Formula	Symmetry	System	Method	Remark	Hole mass (harmonic mean over directions) [m_e]
Br1 P1 Po1	P3m1	-	LDA (VWN)	-	0.144
Be3ZnS2Te2	P3m1	-	DFT-LDA	-	0.325
Ba2 Lu2 O5	Ima2	-	r²SCAN	doubtful	0.899
C4H4I2ZnN2	Imma	at 6 GPa	optB88-vdW	-	0.445
Ag2 S1 Se3 Si1 Zn1	Cm	-	WC	-	0.699
Ag1 Al1 K1 S4 Tl1	I4̄	-	GGA-PBEsol	-	1.201
C₂₆H₁₀F₄S₄	P2₁/c	under an applied pressure of 2 GPa	DFT-LDA	doubtful	3.594
ordered Fr₂KI₀.₅Cl₂.₅	P3̄m1	-	GGA-PBEsol	-	1.685
Cd1 Cs2 Se3 Sn1 Te1	Cm	fixed Cs₂ZnSnTeSe₃ cell	r²SCAN	-	0.638
Ga2 O8 P1 Ta1	Cmmm	under an applied pressure of 6 GPa	r²SCAN	-	1.889
C5H13Cl3N2Zn	P21	-	LAK	doubtful	3.658
Al2STe2	Imm2	-	rMGGAC	doubtful	0.753
O6 Si2 Sr1 Zn1	R3̄	-	DFT-LDA	doubtful	1.938
ilmenite-type zinc metasilicate	-	-	PBEsol+D3	-	2.023
Na3AlF6	I4/mmm	-	HSE	doubtful	5.624
KAlSe2	I4/mcm	-	PBEsol+D3(BJ)	-	0.736